Simulation summary

Ru(0001)/w-Al0.67Sc0.33N(0001)/Ru(0001) junction in short circuit, 8 cation planes thick, ordered alloy with zigzag chains of the rarer cation, hcp Ru strained to fit the film, abrupt single-domain model, with 1 N added for each outermost cation at its top interface, polarized away from the top interface; PBEsol on r²SCAN+rVV10 geometries (remark: not checked against measurements; includes any change in the interface's reconstruction); nitrogen addition energy measured from the stoichiometric interface, with an uncorrected N2 reference at 0 K 0.45 eV per N added
wurtzite Al0.67Sc0.33N(0001) capacitor with short-circuited W(110) electrodes, 8 cation planes thick, ordered alloy with zigzag chains of the rarer cation, bcc W strained to fit the film, abrupt single-domain model, with 1 N added for each outermost cation at its top interface, polarized toward the top interface; LDA on r²SCAN+rVV10 geometries (remark: not checked against measurements; includes any change in the interface's reconstruction); nitrogen addition energy measured from the stoichiometric interface, with an uncorrected N2 reference at 0 K -2.24 eV per N added
FE Hf0.5Zr0.5O2(111) (Pca2_1) between (111)-oriented platinum plates with no voltage across them, 6 cation planes thick, ordered alloy, fcc Pt strained to fit the film, abrupt single-domain model, polarization counted from cubic fluorite, with 1/2 N added for each outermost cation at its top interface, polarized toward the top interface; LDA on r²SCAN+rVV10 geometries (remark: not checked against measurements; an electrode reconstructed; an electrode reconstructed in the reference capacitor; includes any change in the interface's reconstruction); nitrogen addition energy measured from the stoichiometric interface, with an uncorrected N2 reference at 0 K 0.62 eV per N added